Calculated properties

Cd on the Ga site (Cd(Ga)) (site 3 of 5) in Ga5AlAs4Sb2 (space group P1) (substituted fraction x = 1/10) was studied in r2SCAN+rVV10 (remark: doubtful: it includes the strain energy of another functional's geometry), where its substitution energy equals 1.07 eV.
Within DFT (PBE), Pb on the Sc site (Pb(Sc)) in AuScO2 (space group R-3m) (substituted fraction x = 1/7) (remark: doubtful: it includes the strain energy of another functional's geometry) is found to have a substitution energy of 7.35 eV.
P substituting for C in 3C-SiC (space group F-43m) (1 in 16) was studied in PET-OMat-S (machine-learned potential), where its substitution energy equals 1.37 eV.
Within revTPSS, Sb on the S site (Sb(S)) in sulvanite copper tantalum sulfide (substituted fraction x = 1/16) (remark: doubtful: it includes the strain energy of another functional's geometry) is found to have a substitution energy of 2.35 eV.
Within WC, Pb substituting for Sn in Si4Ge3Sn (space group P3m1) (1 in 4) (remark: doubtful: it includes the strain energy of another functional's geometry) is found to have a substitution energy of 0.78 eV.
B on the Sn site (B(Sn)) in zincblende Sn0.5Ge0.5 (substituted fraction x = 1/16) was studied in DFT (PBE) (remark: doubtful: it includes the strain energy of another functional's geometry), where its substitution energy equals 1.34 eV.
Sb on the Pb site (Sb(Pb)) in Sn2PbSi (space group P21/m) (substituted fraction x = 1/8) was studied in PET-MAD-S 1.6 (machine-learned potential), where its substitution energy equals -0.20 eV.
Within DFT (PBE), Ge on the Sb site (Ge(Sb)) in ordered InSb0.25P0.75 (space group P-43m) (substituted fraction x = 1/4) (remark: doubtful: it includes the strain energy of another functional's geometry) is found to have a substitution energy of 0.73 eV.
Sn on the Sb site (Sn(Sb)) in Bi4Sb2Te9 (space group P-1) (substituted fraction x = 1/4) was studied in DFT (PBE) (remark: doubtful: it includes the strain energy of another functional's geometry), where its substitution energy equals -0.06 eV.
Within optB88-vdW, Br on the Se site (Br(Se)) in SnGe2SeTe2 (space group P3m1) (substituted fraction x = 1/4) (remark: doubtful: it includes the strain energy of another functional's geometry) is found to have a substitution energy of 0.20 eV.
Within DFT (PBE), Mn on the Ru site (Mn(Ru)) in LiRuN (space group P63mc) (1 in every 8, with +1.6% equibiaxial strain parallel to (0001) in the ordered crystal's frame) (remark: doubtful: it includes the strain energy of another functional's geometry) is found to have a substitution energy of -0.40 eV.
Zn on the In site (Zn(In)) in CuAu-ordered copper indium selenide (substituted fraction x = 1/8) was studied in PET-OMAD-S (machine-learned potential), where its substitution energy equals -0.11 eV.
Within r2SCAN+D3(BJ), Cl substituting for S (site 3 of 4) in InGa3S4 (space group P3m1) (1 in 16) is found to have a substitution energy of 0.64 eV.
Within DFT (PBE), Sn on the Ga site (Sn(Ga)) (site 4 of 4) in ordered Ga0.8Al0.2As (space group R3m) (substituted fraction x = 1/16) is found to have a substitution energy of 1.14 eV.
Within r2SCAN meta-GGA, Ga on the C site (Ga(C)) in Ge5C (space group I-4m2) (substituted fraction x = 1/5) is found to have a substitution energy of -2.97 eV.
B on the C site (B(C)) (next to 6 Hf) in HfNbAlC (space group P-3m1) (substituted fraction x = 1/8) was studied in r2SCAN+SOC (remark: doubtful: it includes the strain energy of another functional's geometry), where its substitution energy equals 1.55 eV.